Computed values

| formula | space group | system | method | remark | result | experiment |
|---|---|---|---|---|---|---|
| WSSe | P-3m1 | sheet, 1 layer | PW91 | doubtful | VBM depth below vacuum 5.00 eV | - |
| FeSi-type CrSi (001) | - | 4.5 Å thick film | r2SCAN | - | E_vac − EF 4.65 eV | CrSi (P213): work function 3.47 eV (298 K) |
| Ga₂O₃ (11-20) | R-3, No. 148 | 7.6 Å thick film | PBE | - | mean nearest-neighbor separation 1.860 Å; slab thickness between the outermost nuclei 7.230 Å; shortest interatomic distance 1.782 Å | - |
| Rb2Cs2Se3S3 | Cm | (010) surface, 15.9 Å film | PBE | - | γ_surf 0.17 J/m^2 | - |
| InGaO₃ | R32, No. 155 | tin-for-indium substitution, 1 of 8 replaced | LDA | doubtful: it includes the strain energy of another functional's geometry | energy of substitution 0.87 eV | - |
| In₂Ga₃P₅ (11-20) | R3m, No. 160 | 5.9 Å thick film | PET-OMAD-S+D3(BJ) (machine-learned potential) | - | γ_surf 1.06 J/m^2 | - |
| Mg₂TiSiO₆ | R3, No. 146 | bismuth-for-silicon substitution, 1 of 4 replaced | PBEsol | - | lattice parameter a 5.021 Å; unit cell dimension c 13.76 Å; mean distance between the dopant and its 6 nearest neighbours 2.184 Å; relative variation of the volume per atom 5.596 % | - |
| Si3C5 | P-43m | - | LDA | - | calculated maximum gap around the Fermi energy 1.363 eV; calculated energy of the lowest unoccupied state relative to the highest occupied state 1.363 eV | - |
| bcc Tl (111) | - | 12.6 Å thick film | PBEsol | doubtful: it includes the strain energy of another functional's geometry | γ_surf 0.38 J/m^2 | Tl (phase not stated): mean surface energy 0.56 J/m² (553 K) |
| inverse perovskite LiBaF₃ | - | neutral fluorine monovacancy, 40-atom simulation cell, with respect to the elemental phases | LDA | doubtful: it includes the strain energy of another functional's geometry | formation energy E_f 7.32 eV | - |
| WGeSi | P4/mmm, No. 123 | tin-for-germanium substitution, 1 of 8 replaced | PBEsol | - | lattice parameter a 3.275 Å; unit cell dimension c 8.081 Å; mean distance between the dopant and its 10 nearest neighbours 2.740 Å; relative variation of the volume per atom 1.914 % | - |
| Co2C | Pnnm | P substituting for C, 12.5% P | LDA | - | DOS near EF (about ±0.4 eV) 0.832 states/eV per atom | - |
| Ta2VC3 | I4/mmm | neutral C vacancy (next to 2 Ta and 4 V), 30-atom cell | PBEsol | - | DOS near EF (about ±0.4 eV) 0.424 states/eV per atom | - |
| fluorite-type NbH2 | Fm-3m | neutral H vacancy, 48-atom cell | WC | - | DOS near EF (about ±0.4 eV) 0.350 states/eV per atom | - |
| HfSSe | P3m1, No. 156 | neutral selenium monovacancy, 27-atom simulation cell, with respect to the elemental phases | PBE+D3(BJ) | - | formation energy E_f 3.45 eV | - |
| Zn₃CdCl₈ | R-3m, No. 166 | - | PET-OMat-S+D3(BJ) (machine-learned potential) | - | volume 22.3 Å³/atom | - |